Calculated properties

clean AlN(10-10) surface, C atom (bonded to 3 H and C; 2.5 Å above the adsorbate-free surface's top heavy atom) of intact adsorbed AlEt3, at a coverage of 1.08/nm² by r2SCAN ΔSCF on r2SCAN+rVV10 geometries (remark: not checked against measurements; partly dissociated, with a bond stretched by over 18%; at best metastable, as a reacted form is lower) → C 1s XPS chemical shift vs. C bonded to 3 H and one C in gaseous triethylaluminium -0.56 eV, ground-state (initial-state) contribution to the C 1s CLS relative to C bonded to 3 H and C in gas-phase AlEt3 0.92 eV, screening-induced part of the C 1s core-level shift relative to the C bonded to 3 H and C in free Al(C2H5)3 molecules -1.48 eV
diamond (carbon), H_i-C_i pair, charge 0, Cs symmetry, atom: the defect's H, with 1 C as neighbours by r2SCAN meta-GGA → largest eigenvalue of the on-site force-constant matrix (all other atoms held fixed) 50.2 eV/Å², self-force constant along the middle principal axis with the rest of the lattice frozen 11.7 eV/Å², on-site IFC (softest axis, other atoms fixed) 10.6 eV/Å², harmonic zero-point energy difference (H minus D) 127 meV
diamond cubic elemental silicon (Fd-3m, cubic), Te_Si-Au_Si pair, charge 0, spin 1/2, about Cs symmetry, nucleus: Si with 4 Si at 2.36 to 2.37 Å, 5.9 Å from the atom with the most spin, mean of 2 alike by HSE06 hybrid DFT (remark: the isotropic part lacks core polarization) → ²⁹Si A-tensor principal component of least magnitude -24.9 MHz, median-magnitude eigenvalue of A(²⁹Si) -25.7 MHz, largest-magnitude principal component of A(²⁹Si) -38.5 MHz
the reaction Rh(C2H4)2(acac)* → Rh(C2H4)(acac)* + C2H4* on Rh(111) precovered with 6.4 CH3 per nm², 1.57 nm² cell, acac: acetylacetonate by RPBE//rev-vdW-DF2 (remark: a lower path may have been missed; DFT didn't follow the whole path; the reactant is unbound in this method, so this means little) → activation energy (Ea) relative to the adsorbed reactant state 3.26 eV
amorphous InGaZnO_x (In/Ga/Zn molar ratio 3/2/1), O atom (bonded to 4 In at 2.14 to 2.23 Å), defect-free quenched configuration #3 by HSE06 on r2SCAN geometries (remark: such values missed their lab check; a learned potential made the glass) → ¹⁷O quadrupole coupling constant (C_Q) -1.70 MHz
cubic boron monoarsenide (BAs) (F-43m, cubic), O replacing As at the coherent twin interface with (111) twin plane, rotational twin, charge state +1 by PBEsol on rescaled r2SCAN geometries (VASP) (remark: not checked against measurements; uncertain by about 0.005 eV from the potential step across the fault) → dopant segregation energy at the site closest to the fault plane, taken from the side of the polar fault with the lower dopant energy, negative values meaning segregation is favored -0.004 eV
ZrO2 (polar orthorhombic, No. 29) doped with La and V on 3.12% and 3.12% of the cation sites respectively, zero stress, one Zr30LaVO64 special quasirandom structure (SQS) by DFT (PBEsol) (remark: not checked against measurements) → a-axis lattice constant 5.288 Å, b 5.065 Å, cell length c 5.088 Å
Zr(NEtMe)4 adsorbed on bare Pd(111), adsorbed without dissociation, 0.61/nm² by vdW-DF2 (remark: the same calculation in r2SCAN+rVV10 missed its lab check) → adsorption energy E_ads (negative = exothermic) -1.94 eV
the reaction Ni(CH2CHCH2)(Cp)* → Ni(cyclo[CCHCHCHCH])(CH2CHCH2)* + H* on Al-terminated Ni2Al3(10-11) by r2SCAN+rVV10//rev-vdW-DF2 (remark: the same calculation in rev-vdW-DF2 missed its lab check; the path may rise further; only an estimate, as no saddle converged) → activation energy (Ea) relative to the adsorbed reactant state 0.09 eV, apparent activation energy relative to the gas-phase reactant -1.18 eV
hexagonal hafnium diboride (HfB2) (P6/mmm, hexagonal), Be diffusion by exchange with a vacancy, Hf sublattice, paired with V_Hf, rich limits at the elemental references or the onset of spontaneous vacancy formation, other compounds not considered by RPBE on r2SCAN geometries (remark: the same calculation in r2SCAN missed its lab check; may not be converged with the cell's size; diffusion in real samples may be far faster) → activation energy of diffusion with equilibrium vacancies, Hf-rich 8.78 eV, activation energy of diffusion with equilibrium vacancies, B-rich 5.85 eV
CH2CHCH2* dissociation to CH2CHCH* and H* on the Al/Rh-terminated RhAl(110) surface at a preadsorbed Al(CH3) coverage of 4.0 nm⁻², supercell area of 1.01 nm² by rev-vdW-DF2 (remark: this method missed its lab check on clean surfaces' barriers) → activation energy (Ea) relative to the adsorbed reactant state 1.13 eV, transition-state energy relative to the separately adsorbed products 0.56 eV, ΔETS relative to the clean surface (gas-phase reference for both) 0.27 eV
bare Co(0001), reaction InMe3 → InMe2* + Me* (dissociative adsorption), 0.84 nm² cell by r2SCAN+rVV10 (remark: this method missed its lab check on barriers; no saddle was found) → activation barrier from the start of the path 0.00 eV
Gd-doped m-HfO2 (P21/c), 6.25 cat% Gd, with 1.56% compensating O vacancies, film constrained in plane to the (001) net of the polar phase, biaxially strained by -3%, own lowest-energy orientation, alloy modeled by one Hf30Gd2O63 SQS by DFT-LDA (remark: not checked against measurements) → energy referenced to the polar Pca21 film -14.1 meV per formula unit
the first transition state in the aqueous cleavage of the Si-O bond of SiF3-OZr(OH)3 (a cluster model of a silicate of Zr) by water (helped by H3PO4), 3 further explicit waters, etchant at 1 mol/L, associative path; at this point: Si-O forms and 2 H transfers by B3LYP-D4/C-PCM → length of the Si–O bond to the leaving group 1.626 Å, imaginary frequency magnitude 404 cm-1, r(Si–O, forming) 1.849 Å, angle θ between the incipient bond and the bond to the leaving group (LG) 89 °
orthorhombic silicon carbodiimide nitride (Si2CN4) (Aea2, orthorhombic), Pd_Si, using elemental reference phases for the atomic chemical potentials by rev-vdW-DF2 with HSE06 band edges (remark: not converged with the cell's size; not checked against measurements) → formation energy with the Fermi level at midgap 6.78 eV, equilibrium charge state for a mid-gap Fermi level -1 e
beta-gallia (C2/m, monoclinic), V_O-Li_Ga pair, charge -1, spin 1/2, on the O site with 3 Ga at a mean 1.91 Å and the Ga site with 6 O at a mean 2.00 Å, about C1 symmetry, nucleus: Ga with 3 O at 1.85 to 1.90 Å, with the most spin by HSE06 hybrid DFT (remark: this charge is never the stable one) → ⁶⁹Ga quadrupole coupling constant -11.8 MHz, nuclear quadrupole coupling asymmetry η 0.66, Voronoi spin population of the atom 0.525 electrons, s-orbital spin population in the atom's PAW sphere 0.156 electrons, p-orbital spin population in the atom's PAW sphere 0.135 electrons, d-projected spin magnetization within the atom's PAW sphere 0.005 electrons
added nitrogen atom in amorphous Ta75Si25, mean across supercells, quantum tunneling not included by RPBE + harmonic transition-state theory on rescaled r2SCAN geometries and vibrations (remark: not checked against measurements; the glass itself settled at a site, which makes this unsure; a most stable site has a host atom moved to another place, and a lower one may have been missed; for H in metallic glasses such barriers are mostly above the measured ones; a learned potential made the glass; may be off by several orders of magnitude) → log₁₀ D (D in m²/s) at 25 °C -46.1, log₁₀ D (D in m²/s) at 100 °C -38.2, log₁₀ D (D in m²/s) at 400 °C -24.0
baddeleyite (zirconium oxide), N_i, total magnetization (μB): 0 for q = -1, 1 for q = -2 by HSE06 hybrid DFT (remark: a lower electronic state was found; one charge is never the lowest (negative U); one vibration describes it poorly; the host also self-traps holes; such barriers missed their lab check, and real ones can be far lower) → classical barrier for hole capture at charge state -2 (configuration-coordinate diagram) 0.73 eV
bare GaSb(110) surface, reaction AsH3(g) → AsH2* + H* (dissociative adsorption; AsH2 goes to the Ga atom and H to the Sb atom) at two bonded surface atoms (bare Ga and bare Sb), 1.58 nm² supercell by r2SCAN+rVV10 → d_As-Ga (new bond, final state) 2.44 Å, d_H-Sb (new bond, final state) 1.77 Å
aqueous-phase Si–N bond breaking by HF in silicon nitride modeled by the Si(OH)3-NH2 cluster, no added explicit waters, c(etchant) = 1 mol dm⁻³, via an associative pathway by r2SCAN-D4/SMD//B3LYP-D4 (remark: this method missed its lab check; the change with temperature is unreliable; ωB97M-V's Si-N barriers are far below those from measured etch rates) → log10 k (Eyring, per bond, k in s⁻¹, 80 °C, 1 M etchant) 9.7
amorphous In-Ga-Zn oxide (In:Ga:Zn = 1:4:1), Ga atom (bonded to 4 O; 2.78 Å from the defect) at interstitial H (charge -1; as H on metal; nearest metals In at 1.7 Å, Ga at 2.6 Å, In at 2.7 Å, Ga at 2.8 Å and Zn at 2.8 Å) by HSE06 on r2SCAN geometries (remark: such values missed their lab check; a learned potential made the glass; usually not the lowest form at this charge) → ⁷¹Ga quadrupole coupling constant (C_Q) 22.1 MHz
Sr on the Hf sublattice paired with a missing O atom at the 180° ferroelectric domain wall on (100) in polar orthorhombic (Pca2₁) Hf0.5Zr0.5O2, tetragonal pattern reversed, polar layers in register, cation planes ordered alternately along c, charge 0, pair at (0, 0, 0) and (0.25, -0.25, 0.25) (non-polar parent cell), 3-fold O site, 1 defect per 51 Å² of wall, wall migration in which O crosses the cation plane by PBEsol on r2SCAN+rVV10 geometries (remark: not checked against measurements; the wall slides freely from some places; a well on the path isn't counted) → largest overall uphill energy for the domain wall to get past the defect, easier of the two directions 1.287 eV, overall activation energy for the domain wall to cross the defect, harder direction 1.295 eV
BCl3 adsorbed on the clean β-Si3N4(10-10) surface, adsorbed without dissociation, 0.76/nm² by RPBE-D3//r2SCAN+rVV10 (remark: not checked against measurements; at best metastable, as a reacted form is lower in r2SCAN+rVV10; a bond of the surface opens) → adsorption energy E_ads (negative = exothermic) -1.00 eV
monoclinic HfO2(-111) hydroxylated to 2.3 bridged and 2.3 terminal OH groups/nm², surface Hf atom (bonded to 6 O, and to N of the adsorbate; 1.8 Å below the adsorbate-free surface's top heavy atom; one of 2 alike) beside the adsorbed product of the step O-H* + Ga(NMe2)3 → O-Ga(NMe2)2* + HNMe2, at a coverage of 0.76/nm² by r2SCAN+rVV10 (remark: the product may have lower forms) → smallest bonded Hf–O distance 2.04 Å, longest Hf–O bond length 2.29 Å, interatomic distance of the Hf-N bond (substrate to adsorbate) 2.56 Å